Calculated properties

| formula | space group | system | functional | remark | result |
|---|---|---|---|---|---|
| an isolated pair of neutral Cu and Ir atoms | - | lowest electronic state found, relative to the separate atoms | scalar-relativistic ωB97M-V | not checked against measurements | pair potential V(r) at r = 0.8 Å 435.2 eV; pair potential V(r) at r = 0.9 Å 257.8 eV |
| monoclinic hafnium dioxide | P2_1/c | cadmium atom occupying a hafnium lattice site | HSE06 hybrid DFT | - | distance between Cd and its nearest neighbor O in the +2 charge state 2.11 Å; off-center distance of the Cd dopant, charge state +2 0.24 Å; distance between Cd and its nearest neighbor O in the +1 charge state 2.20 Å; off-center distance of the Cd dopant, charge state +1 0.30 Å; distance between Cd and its nearest neighbor O in the 0 charge state 2.15 Å; off-center distance of the Cd dopant, charge state 0 0.20 Å |
| SiN(CH3)2 on Si-terminated tetragonal MoSi2(112) | - | - | RPBE//rev-vdW-DF2 | the same calculation in rev-vdW-DF2 missed its lab check; some starts fell apart, so it may be short-lived | E_f (vs. CH4(g), NH3(g), SiH4(g), H2(g)) 2.20 eV |
| copper | Fm-3m | Ar_Cu at the 60° 1/2⟨110⟩ dislocation, b = 1/2⟨110⟩, line direction ⟨110⟩, slip plane (111), defect spacing of 7.6 Å along the line | GGA-PBEsol | - | nearest-neighbor distance of Ar in the bulk 2.59 Å; net charge on the argon atom from Löwdin population analysis, in the bulk 0.20 e |
| gas-phase dissociative electron attachment e⁻ + iPrNH2 → (CH3)2CNH2 + H⁻ | - | parent molecule: isopropylamine | ωB97M-V//ωB97X-D3(BJ) | not checked against measurements | 0 K thermochemical threshold energy 3.03 eV |
| cubic rhodium silicide | P2_13 | DFT-r2SCAN optimised crystal structure | LAK | - | ρ₀λ product (constant mean free path approximation) 77.5 ×10⁻¹⁶ Ω m² |
| the second intermediate in the aqueous cleavage of the Si-O bond of Si(OSiH3)(OH)2-OSiH3 (a cluster model of SiO2) by H3PO4 with H3O⁺ | - | 3 further explicit waters, etchant at 1 mol/L, its parts already together, associative path; at this point: adduct | ωB97M-V/SMD//B3LYP-D4 | - | Si-O WBO (bond to leaving group) 0.41; IAO charge on the central Si atom 1.88 e; IAO-derived partial atomic charge on the O being displaced -0.85 e |
| extra H atom at an interstitial site near the amorphous HfO2/amorphous InGaZn4O7 interface | - | within amorphous HfO2, 1.1 Å off interface 1, attached to 1 O in charge state q = +1, to 1 Hf and 1 Zn in charge state q = -1 | HSE06 hybrid DFT | one site in one model; one charge is only metastable; its depth differs with its charge; this method missed its lab check | Et − Ev (+1/-1), a-InGaZn4O7 3.25 eV; EC − Et (+1/-1, a-InGaZn4O7) -0.78 eV; Et − Ev (+1/-1), a-HfO2 2.99 eV; EC − Et (+1/-1, a-HfO2) 2.57 eV |
| Al2O3 on (001) silicon | - | Si atom (bonded to 4 Si at 2.34 to 2.41 Å; 1.7 Å into the Si from the interface) in a stack | r2SCAN ΔSCF on HSE06 geometries | atoms' shifts narrowly missed their lab check; one small model of the interface; the frozen core made Si's shifts 12% too large in test molecules | Si 2p binding energy shift relative to the average inside the Si layer -0.18 eV |
| [Nb(SO4)(OH)3(H2O)2](aq) | - | distorted octahedral, singlet, ligand bound by 1 sulfuryl O; ligand, in any protonation state: sulfate | B3LYP-D4/C-PCM with no outer waters | - | bond length from Nb to the ligand's sulfuryl O 1.999 Å; shortest Nb–O(hydroxide) distance 1.873 Å; longest Nb–OH bond length 1.882 Å; d_min(Nb–OH2) 2.224 Å; greatest niobium–oxygen bond length to an aqua ligand 2.249 Å |
| amorphous In-Ga-Zn oxide (In:Ga:Zn = 1:2:1) | - | Ga atom (bonded to 4 O; 3.93 Å from the defect) at an O vacancy (charge +2; the missing O was bonded to 3 In; nearest metals In at 2.3 Å, In at 2.5 Å, In at 2.7 Å, Ga at 3.3 Å and Ga at 3.9 Å) | r2SCAN meta-GGA | such values missed their lab check; a learned potential made the glass; the sign means little, as η is near 1 | quadrupole interaction constant C_Q of the ⁷¹Ga nucleus 14.8 MHz; quadrupolar asymmetry parameter ηQ 0.97 |
| gas-phase Fe(CO)3(N2) fragmentation yielding Fe(CO)3 and N2 | - | - | r2SCAN-D4//ωB97X-D3(BJ) | not checked against measurements | bond dissociation energy at 0 K 0.87 eV |
| SiCl2N(CH3)2 adspecies on the Si termination of Mo3Si(110) | - | - | r2SCAN+rVV10//rev-vdW-DF2 | the same calculation in rev-vdW-DF2 missed its lab check | formation energy against CH4(g), NH3(g), SiH4(g), HCl(g) and H2(g) -1.82 eV |
| bare W(110) slab | - | MoCl5 adsorbed on a full inhibitor layer of butyl(dimethylamino)dimethylsilane (bound by SiMe2(nBu)(NMe2) → SiC8H20N* + ½ H2; 2.0 per nm²), less one molecule per cell,, slab cell with a surface area of 1.48 nm² | transition-state theory on rev-vdW-DF2//r2SCAN+rVV10 | not checked against measurements; its electronic state is in doubt; with estimated vibrations | Arrhenius activation energy Ea,des for desorption of the intact molecule, T = 400 °C 6.12 eV; log10 of the molecular desorption rate constant in s⁻¹ at 250 °C -40.3; log10 of the molecular desorption rate constant in s⁻¹ at 400 °C -27.1; log10 of the molecular desorption rate constant in s⁻¹ at 550 °C -18.8 |
| loss of one H atom from adsorbed AlH(CH3)2Cl to the Al/Co-terminated CoAl(110) surface, leaving Al(CH3)2Cl* and H* | - | - | harmonic transition-state theory on optB88-vdW//rev-vdW-DF2 | the same calculation in rev-vdW-DF2 missed its lab check on barriers; the barrier may be too low, as DFT didn't follow the whole path | log₁₀ of the forward rate constant kf (s⁻¹) at 200 °C 8.6; log₁₀ of the forward rate constant kf (s⁻¹) at 300 °C 9.2; log₁₀ of the forward rate constant kf (s⁻¹) at 400 °C 9.6; log10(k_rev/s⁻¹) at 300 °C, per site at unit coverages 6.3 |
| gaseous AsI2⁺ | - | cation of: arsenic diiodide | ωB97M-V//ωB97X-D3(BJ) | - | spin multiplicity of the ground state 1 |
| amorphous SiO2 with one OH group per six Si atoms (Si36O75H6 model) | - | reaction Si-O + H2 → Si-H + H-O of one molecule with one Si-O bond, one site picked for a low TS, d(Si–O) = 1.63 Å, CN(attacked Si) = 4 O, CN(leaving O) = 2 Si, θ(Si–O–Si) = 138°, pre-reactive complex | r2SCAN+rVV10 | the glass is a bond-switching model | interatomic distance from the attacked Si center to the leaving-group O 1.63 Å; Si···H separation of the attacked centre and the guest molecule's attacking atom 4.23 Å; interatomic distance between the reacting molecule's attacking H and the migrating H 0.75 Å; r(leaving O···transferred H) 4.33 Å |
| gaseous W(CO)(NO) | - | name: carbonyl(nitrosyl)tungsten | binary-encounter-Bethe (BEB) theory on Hartree-Fock orbitals with an ωB97M-V threshold | not checked against measurements; Hartree-Fock's electronic state may differ from DFT's | Maxwell-averaged electron ionisation rate coefficient ⟨σv⟩ at Te = 2 eV 5.9e-16 m³/s; Maxwell-averaged electron ionisation rate coefficient ⟨σv⟩ at Te = 3 eV 3.5e-15 m³/s; Maxwell-averaged electron ionisation rate coefficient ⟨σv⟩ at Te = 5 eV 1.8e-14 m³/s; Maxwell-averaged electron ionisation rate coefficient ⟨σv⟩ at Te = 10 eV 8e-14 m³/s |
| amorphous phase of ZrO2 | - | reaction Zr-O + H2O → Zr-OH + H-O of one molecule with one Zr-O bond, at one 1.96 Å bond picked for a low product, with the attacked Zr bonded to 6 O, and the leaving O to 2 Zr at an angle of 146° to the bond, before the molecule comes | r2SCAN+rVV10 | a learned potential made the glass | q_Bader(attacked Zr) 2.64 e; Bader charge of the leaving oxygen -1.28 e |
| an isolated pair of neutral K and Se atoms | - | lowest electronic state found, spin-unrestricted | scalar-relativistic r2SCAN | - | N↑ − N↓ at 1.1 Å separation 1; N↑ − N↓ at 1.2 Å separation 1; N↑ − N↓ at 1.3 Å separation 1; N↑ − N↓ at 1.4 Å separation 1; N↑ − N↓ at 1.5 Å separation 1; N↑ − N↓ at 1.6 Å separation 1 |
| gas-phase reaction [MoCl5]2 → 2 MoCl5 | - | - | PBE0-D3(BJ) | not checked against measurements; a ground state's spin is unsure | reaction enthalpy for dissociation at 298 K 57.4 kJ mol⁻¹; ΔS_rxn at 298 K and 1 bar 194 J/(mol K) |
| gaseous NH2Br | - | - | PBE0-D3(BJ) | - | coordination bond length N-H, central atom to ligand 1.016 Å; coordination bond length N-Br, central atom to ligand 1.885 Å; intrinsic atomic orbital charge on the central N -0.73 e; Bader charge of the central N atom -0.86 e |
| SiMe2(NMe2)2 adsorbed on bare α-quartz SiO2(0001), closed by siloxane bridges | - | molecularly adsorbed at 0.70 per nm² | rev-vdW-DF2//r2SCAN+rVV10 | not checked against measurements | adsorbate binding energy Eb (more negative = stronger binding) -0.44 eV |
| Ge-substituted Hf0.5Zr0.5O2 (monoclinic, P21/c) with a Ge cation fraction of 3.12% | - | fully relaxed Zr16Hf15GeO64 supercell, one special quasi-random structure | r2SCAN+rVV10 | - | Z*(Ge), mean 4.45 e; Z*(Hf), mean 5.17 e; Z*(Zr), mean 5.26 e; Z*(O), mean -2.60 e |